Simulation summary

HfMoP (space group P$\bar{6}$2m)
functional: PBEsol
calculated bandgap: 0.00 eV

Ta$_6$AgAu$_3$ (space group Amm2)
functional: r2SCAN+SOC
calculated bandgap: 0.00 eV

Pd2InF8 (space group C2/m), +0.5% uniaxial strain along [010]
functional: HSE06
calculated bandgap: 0.00 eV

BaAuO2 (space group C2/m)
functional: DSH
calculated bandgap: 3.60 eV

TiHfIr2 (space group P4/mmm)
functional: PBEsol+DMFT
calculated bandgap: 0.00 eV

CsNaHgO$_2$ (space group I4mm)
functional: PBEsol
calculated bandgap: 1.68 eV

In3AlAs2Sb2 (space group P3m1), +2% uniaxial strain along [0001]
functional: GAM
calculated bandgap: 0.00 eV

L12 Pt3In (space group Pm-3m), +1.6% biaxial strain in the (111) plane, other dimensions held
functional: HISS
calculated bandgap: 0.00 eV
measured: unstrained Pt3In (Cu3Au type, Pm-3m): band gap = 0 eV (a metal, no gap)